Computed values

m-ZrO2(-111) hydroxylated with 4.5 bridging OH nm⁻², reaction O-H* + Mo(MeCp)(CO)2(NO) → O-Mo(CO)2(NO)* + MeCpH (Mo(MeCp)(CO)2(NO) = dicarbonyl(methylcyclopentadienyl)(nitrosyl)molybdenum), 1.33 nm² cell, gas at 10 Pa
functional: transition-state theory on optB88-vdW//r2SCAN+rVV10
remark: r2SCAN+rVV10 missed its lab check on sticking probabilities; with estimated vibrations
log10 of the net rate per site in s⁻¹, ignoring competing reactions (150 °C): -0.2
log10 of the net rate per site in s⁻¹, ignoring competing reactions (250 °C): -0.5
log10 of the net rate per site in s⁻¹, ignoring competing reactions (350 °C): -0.7
log10 of the net rate per site in s⁻¹, ignoring competing reactions (450 °C): -0.8

a-HfO2 slab with 6.7 surface OH per nm², reaction [C4H9O3P]H* + HfI4 → [C4H9O3P]HfI3* + HI at a full inhibitor layer of butylphosphonic acid (bound by BuPO3H2 + OH* → PC4H10O3* + H2O; 3.3 per nm²), less one molecule per cell,, 1.19 nm² cell, gas at 10 Pa
functional: transition-state theory on ωB97M-V//r2SCAN+rVV10
remark: not checked against measurements; one patch of a glass that a learned potential made; with estimated vibrations
log10 of the net rate per site in s⁻¹, ignoring competing reactions (150 °C): 1.5
log10 of the net rate per site in s⁻¹, ignoring competing reactions (250 °C): 3.5
log10 of the net rate per site in s⁻¹, ignoring competing reactions (350 °C): 3.9

clean TiN(100), reaction [C5H4N]* + RuCp2 → C5H5* + [C5H4N]Ru(C5H5)* (RuCp2 = bis(cyclopentadienyl)ruthenium) at a full inhibitor layer of pyridine (bound by pyridine → C5H4N* + ½ H2; 4.5 per nm²), less one molecule per cell,, 1.78 nm² cell, gas at 10 Pa
functional: transition-state theory on rev-vdW-DF2//r2SCAN+rVV10
remark: not checked against measurements; a structure isn't fully relaxed; from a constrained structure, not a true saddle; the final products' energy is unknown; with estimated vibrations
log10 of the net rate per site in s⁻¹, ignoring competing reactions (150 °C): -72.9
log10 of the net rate per site in s⁻¹, ignoring competing reactions (250 °C): -58.9
log10 of the net rate per site in s⁻¹, ignoring competing reactions (350 °C): -49.4

a-Al2O3 slab with 7.2 surface OH per nm², reaction [C6H5O]* + MoCl5 → Cl* + [C6H5O]MoCl4 at a full inhibitor layer of phenol (bound by phenol + OH* → C6H5O* + H2O; 3.6 per nm²), less one molecule per cell,, 1.11 nm² cell, gas at 10 Pa
functional: transition-state theory on HSE06-D3(BJ)//r2SCAN+rVV10
remark: not checked against measurements; from a constrained structure, not a true saddle; one patch of a glass that a learned potential made; the products lie above the transition state; the separated products may be too high; the slab has a lower form; with estimated vibrations
log10 of the net rate per site in s⁻¹, ignoring competing reactions (250 °C): 1.4
log10 of the net rate per site in s⁻¹, ignoring competing reactions (400 °C): 1.9
log10 of the net rate per site in s⁻¹, ignoring competing reactions (550 °C): 1.5

Cu2O(100) with 5.6 bridging OH per 100 Å² (model for the native oxide on copper), reaction [C4H12NSi]* + Ru(tmm)(CO)3 → [C4H12NSi]Ru(tmm)(CO)2* + CO (Ru(tmm)(CO)3 = tricarbonyl(trimethylenemethane)ruthenium) at a full inhibitor layer of bis(dimethylamino)dimethylsilane (bound by SiMe2(NMe2)2 + H* → SiC4H12N* + C2H7N; 1.4 per nm²), less one molecule per cell,, 1.43 nm² cell, gas at 10 Pa
functional: transition-state theory on HSE06-D3(BJ)//r2SCAN+rVV10
remark: not checked against measurements; an unconfirmed saddle; with estimated vibrations
log10 of the net rate per site in s⁻¹, ignoring competing reactions (150 °C): -19.7
log10 of the net rate per site in s⁻¹, ignoring competing reactions (250 °C): -16.0
log10 of the net rate per site in s⁻¹, ignoring competing reactions (350 °C): -13.6

W(110) (clean surface), reaction Mo(NMe2)4 → Mo(NMe2)3* + NMe2* (Mo(NMe2)4 = tetrakis(dimethylamido)molybdenum) at a full inhibitor layer of aniline (bound by aniline → C6H6N* + ½ H2; 2.0 per nm²), 1.48 nm² cell, gas at 10 Pa
functional: transition-state theory on optB88-vdW//r2SCAN+rVV10
remark: not checked against measurements; a product has no bond to the surface, and might desorb; its electronic state is in doubt; the product can fall back, so it assumes a further step that takes 1 s; with estimated vibrations
log10 of the net rate per site in s⁻¹, ignoring competing reactions (150 °C): -19.6
log10 of the net rate per site in s⁻¹, ignoring competing reactions (250 °C): -17.7
log10 of the net rate per site in s⁻¹, ignoring competing reactions (350 °C): -17.6

native oxide of Co metal (wurtzite CoO(0001) model, 5.7 bridging OH groups per nm²), reaction RuCp2 → C10H9Ru* + H* (by C-H scission, and then H2O leaves to the gas, taking the surface's OH with it; RuCp2 = bis(cyclopentadienyl)ruthenium), 1.40 nm² cell, gas at 10 Pa
functional: transition-state theory on HSE06-D3(BJ)//r2SCAN+rVV10
remark: r2SCAN+rVV10 missed its lab check on sticking probabilities; a higher saddle may lie on the way; an unconfirmed saddle; an upper limit; from a constrained structure, not a true saddle
log10 of the net rate per site in s⁻¹, ignoring competing reactions (150 °C): -3.1
log10 of the net rate per site in s⁻¹, ignoring competing reactions (250 °C): -1.8
log10 of the net rate per site in s⁻¹, ignoring competing reactions (350 °C): -1.0
log10 of the net rate per site in s⁻¹, ignoring competing reactions (450 °C): -0.4

bare Cu(111), reaction HfCpCl3 → Hf(C5H5)Cl2* + Cl* (HfCpCl3 = trichloro(cyclopentadienyl)hafnium) at a full inhibitor layer of acetylacetone (enol) (bound by Hacac → C5H7O2* + ½ H2; 2.7 per nm²), less one molecule per cell,, 1.48 nm² cell, gas at 10 Pa
functional: transition-state theory on r2SCAN+rVV10
remark: not checked against measurements; the inhibitors move aside, over an unknown barrier; the product can fall back, so it assumes a further step that takes 1 s; with estimated vibrations
log10 of the net rate per site in s⁻¹, ignoring competing reactions (150 °C): 0.2
log10 of the net rate per site in s⁻¹, ignoring competing reactions (250 °C): -2.5
log10 of the net rate per site in s⁻¹, ignoring competing reactions (350 °C): -4.3

methylated amorphous SiO2 with 2.8 Si-CH3/nm² and 1.4 OH/nm² (model of SiOCH), reaction C2H3O2* + H2 → AcOH + H* at a full inhibitor layer of acetic acid (bound by AcOH + OH* → C2H3O2* + H2O; 0.7 per nm²), 1.45 nm² cell, gas at 10 Pa
functional: transition-state theory on r2SCAN+rVV10
remark: this method missed its lab check on layers' densities and losses; one patch of a glass that a learned potential made; the slab may have a lower form
log10 of the net rate per site in s⁻¹, ignoring competing reactions (150 °C): -15.5
log10 of the net rate per site in s⁻¹, ignoring competing reactions (250 °C): -12.2
log10 of the net rate per site in s⁻¹, ignoring competing reactions (350 °C): -9.9
log10 of the net rate per site in s⁻¹, ignoring competing reactions (450 °C): -8.2

Co(0001) (clean surface), reaction HfI4 → HfI3* + I*, 0.84 nm² cell, gas at 10 Pa
functional: transition-state theory on rev-vdW-DF2//r2SCAN+rVV10
remark: this method missed its lab check on sticking probabilities; the product can fall back, so it assumes a further step that takes 1 s
log10 of the net rate per site in s⁻¹, ignoring competing reactions (150 °C): -1.3
log10 of the net rate per site in s⁻¹, ignoring competing reactions (250 °C): -1.1
log10 of the net rate per site in s⁻¹, ignoring competing reactions (350 °C): -0.9
log10 of the net rate per site in s⁻¹, ignoring competing reactions (450 °C): -0.8

amorphous Si3N4 with surface densities of 4.3 NH2 and 4.3 NH per nm², reaction [C2H3O2]* + Ru(C6H6)(chd) → [C2H3O2]Ru(C6H6)* + chd (Ru(C6H6)(chd) = (benzene)(1,3-cyclohexadiene)ruthenium) at a full inhibitor layer of acetic acid (bound by AcOH + NH2* → C2H3O2* + NH3; 4.3 per nm²), 1.16 nm² cell, gas at 10 Pa
functional: transition-state theory on rev-vdW-DF2//r2SCAN+rVV10
remark: not checked against measurements; from a constrained structure, not a true saddle; its edge-sharing tetrahedra may be unusually reactive; one patch of a glass that a learned potential made; the slab has a lower form; the true top may be higher; with estimated vibrations
log10 of the net rate per site in s⁻¹, ignoring competing reactions (150 °C): -34.7
log10 of the net rate per site in s⁻¹, ignoring competing reactions (250 °C): -28.3
log10 of the net rate per site in s⁻¹, ignoring competing reactions (350 °C): -23.8

Ru(0001) (clean surface), reaction HfCp(NMe2)3 → Hf(C5H5)(NMe2)2* + NMe2* (HfCp(NMe2)3 = (cyclopentadienyl)tris(dimethylamido)hafnium) at a full inhibitor layer of hexanethiol (bound by HexSH → C6H13S* + ½ H2; 5.7 per nm²), less one molecule per cell,, 1.57 nm² cell, gas at 10 Pa
functional: transition-state theory on optB88-vdW//r2SCAN+rVV10
remark: not checked against measurements; a structure isn't fully relaxed; from a constrained structure, not a true saddle; the final products' energy is unknown; the inhibitors move aside, over an unknown barrier; with estimated vibrations
log10 of the net rate per site in s⁻¹, ignoring competing reactions (150 °C): -61.7
log10 of the net rate per site in s⁻¹, ignoring competing reactions (250 °C): -51.3
log10 of the net rate per site in s⁻¹, ignoring competing reactions (350 °C): -44.1

disordered RuO2 adlayer on Ru(0001) with surface OH coverage of 3.8 per nm² (model of native RuOx on Ru), reaction Ru(tmm)(CO)3 → Ru(tmm)(CO)2* + CO (Ru(tmm)(CO)3 = tricarbonyl(trimethylenemethane)ruthenium) at a full inhibitor layer of butanethiol (bound by BuSH + OH* → C4H9S* + H2O; 3.8 per nm²), less one molecule per cell,, 1.57 nm² cell, gas at 10 Pa
functional: transition-state theory on rev-vdW-DF2//r2SCAN+rVV10
remark: not checked against measurements; a spectator ligand has slipped on or left its metal; an unconfirmed saddle; its electronic state is in doubt; one patch of a glass that a learned potential made; the reference layer relaxed to a lower form; with estimated vibrations
log10 of the net rate per site in s⁻¹, ignoring competing reactions (150 °C): -27.7
log10 of the net rate per site in s⁻¹, ignoring competing reactions (250 °C): -22.7
log10 of the net rate per site in s⁻¹, ignoring competing reactions (350 °C): -19.2

clean C54-TiSi2(001), reaction butanal → C4H7O* + H* (by C-H scission), 1.57 nm² cell, gas at 10 Pa
functional: transition-state theory on rev-vdW-DF2//r2SCAN+rVV10
remark: this method missed its lab check on sticking probabilities; assumes that the H is carried off; other bonds change too; the adsorbed molecule has a nearly broken bond; the slab has a lower form
log10 of the net rate per site in s⁻¹, ignoring competing reactions (150 °C): 4.4
log10 of the net rate per site in s⁻¹, ignoring competing reactions (250 °C): 4.4
log10 of the net rate per site in s⁻¹, ignoring competing reactions (350 °C): 4.4
log10 of the net rate per site in s⁻¹, ignoring competing reactions (450 °C): 4.4

a-Ta2O5 slab with 4.7 surface OH per nm², reaction O-H* + Ru(C6H6)(chd) → O-Ru(C6H6)(chd·H)* (Ru(C6H6)(chd) = (benzene)(1,3-cyclohexadiene)ruthenium), 1.27 nm² cell, gas at 10 Pa
functional: transition-state theory on HSE06-D3(BJ)//r2SCAN+rVV10
remark: r2SCAN+rVV10 missed its lab check on sticking probabilities; a lower path may exist; one patch of a glass that a learned potential made; the path runs on past a lower product; the product can fall back, so it assumes a further step that takes 1 s; the slab has a lower form
log10 of the net rate per site in s⁻¹, ignoring competing reactions (150 °C): -8.2
log10 of the net rate per site in s⁻¹, ignoring competing reactions (250 °C): -7.6
log10 of the net rate per site in s⁻¹, ignoring competing reactions (350 °C): -8.8
log10 of the net rate per site in s⁻¹, ignoring competing reactions (450 °C): -9.6

H-capped silicon (100)-(2×1) surface, one H on each atom of the dimers, reaction SiHCl3 → SiHCl2* + Cl* (opening one of the surface's Si-Si bonds), 1.18 nm² cell, gas at 10 Pa
functional: transition-state theory on ωB97M-V//r2SCAN+rVV10
remark: r2SCAN+rVV10 missed its lab check on sticking probabilities; a lower path may exist; with estimated vibrations
log10 of the net rate per site in s⁻¹, ignoring competing reactions (150 °C): -26.3
log10 of the net rate per site in s⁻¹, ignoring competing reactions (250 °C): -21.2
log10 of the net rate per site in s⁻¹, ignoring competing reactions (350 °C): -17.7
log10 of the net rate per site in s⁻¹, ignoring competing reactions (450 °C): -15.1

bare WC(0001), ending in W, reaction SiMe3(NMe2) → SiC4H12N* + CH3* (SiMe3(NMe2) = (dimethylamino)trimethylsilane), 0.88 nm² cell, gas at 10 Pa
functional: transition-state theory on rev-vdW-DF2//r2SCAN+rVV10
remark: this method missed its lab check on sticking probabilities; a lower, reacted state exists; with estimated vibrations
log10 of the net rate per site in s⁻¹, ignoring competing reactions (150 °C): 2.7
log10 of the net rate per site in s⁻¹, ignoring competing reactions (250 °C): 1.4
log10 of the net rate per site in s⁻¹, ignoring competing reactions (350 °C): 0.5
log10 of the net rate per site in s⁻¹, ignoring competing reactions (450 °C): -0.2

bare Pt(111), reaction Ru(PhEt)(Et-chd) → C16H21Ru* + H* (by C-H scission; Ru(PhEt)(Et-chd) = (1-ethyl-1,4-cyclohexadiene)(ethylbenzene)ruthenium), 1.07 nm² cell, gas at 10 Pa
functional: transition-state theory on optB88-vdW//r2SCAN+rVV10
remark: r2SCAN+rVV10 missed its lab check on sticking probabilities; assumes that the H is carried off; crowded by its periodic images; its electronic state is in doubt; the adsorbed molecule has a nearly broken bond; with estimated vibrations
log10 of the net rate per site in s⁻¹, ignoring competing reactions (150 °C): 1.2
log10 of the net rate per site in s⁻¹, ignoring competing reactions (250 °C): 3.5
log10 of the net rate per site in s⁻¹, ignoring competing reactions (350 °C): 4.0
log10 of the net rate per site in s⁻¹, ignoring competing reactions (450 °C): 4.0

amorphous WO3 surface bearing 4.1 OH groups per square nanometer, a model of the native oxide on W metal, reaction O-H* + HfCp(OMe)3 → O-Hf(C5H5)(OMe)2* + MeOH (HfCp(OMe)3 = (cyclopentadienyl)trimethoxohafnium), 1.46 nm² cell, gas at 10 Pa
functional: transition-state theory on optB88-vdW//r2SCAN+rVV10
remark: r2SCAN+rVV10 missed its lab check on sticking probabilities; a structure isn't fully relaxed; an upper limit; no saddle was found; one patch of a glass that a learned potential made; the adsorbed molecule has a nearly broken bond
log10 of the net rate per site in s⁻¹, ignoring competing reactions (150 °C): 4.1
log10 of the net rate per site in s⁻¹, ignoring competing reactions (250 °C): 4.1
log10 of the net rate per site in s⁻¹, ignoring competing reactions (350 °C): 4.1
log10 of the net rate per site in s⁻¹, ignoring competing reactions (450 °C): 4.0

amorphous MoO3 with 4.1 OH per nm² (a model of molybdenum's native oxide), reaction [C6H6N]* + MoO2Cl2 → Cl* + [C6H6N]MoO2Cl at a full inhibitor layer of aniline (bound by aniline + OH* → C6H6N* + H2O; 2.7 per nm²), 1.46 nm² cell, gas at 10 Pa
functional: transition-state theory on rev-vdW-DF2//r2SCAN+rVV10
remark: not checked against measurements; an unconfirmed saddle; one patch of a glass that a learned potential made; with estimated vibrations
log10 of the net rate per site in s⁻¹, ignoring competing reactions (250 °C): -6.6
log10 of the net rate per site in s⁻¹, ignoring competing reactions (400 °C): -5.3
log10 of the net rate per site in s⁻¹, ignoring competing reactions (550 °C): -4.5

Ta(110) (clean surface), reaction BuSH → SH* + C4H9* (BuSH = butanethiol), 1.23 nm² cell, gas at 10 Pa
functional: transition-state theory on optB88-vdW//r2SCAN+rVV10
remark: r2SCAN+rVV10 missed its lab check on sticking probabilities; a lower path may exist; with estimated vibrations
log10 of the net rate per site in s⁻¹, ignoring competing reactions (150 °C): 4.2
log10 of the net rate per site in s⁻¹, ignoring competing reactions (250 °C): 4.4
log10 of the net rate per site in s⁻¹, ignoring competing reactions (350 °C): 4.3
log10 of the net rate per site in s⁻¹, ignoring competing reactions (450 °C): 4.3